{"compound": "Hf2Zr3TaCu2", "space_group": "I4mm", "method": "r2SCAN+SOC", "near-Fermi-level density of states (DOS, window half-width ≈ 0.4 eV) [states/eV per atom]": 0.863, "excess enthalpy over a mechanical mixture of P4/mmm HfZr₂Cu and P4/mmm HfTa₂Cu [meV per atom]": 20.86}
{"compound": "Zr4Ta4Al3Ga", "space_group": "Amm2", "method": "SOGGA11", "near-Fermi-level density of states (DOS, window half-width ≈ 0.4 eV) [states/eV per atom]": 0.874}